Within DFT (LDA), polar orthorhombic (Pca21) ZrO2 with Y on 6.25% of the cation sites and compensating vacancies on 1.56% of the O sites, with the dopants filling adjacent cation planes in turn, normal to the polar phase's c axis (stress-free, Zr30Y2O63 cell, uniform polarization reversal through the tetragonal structure) is found to have a spontaneous polarization (half the charge switched along c) of 46.7 μC/cm².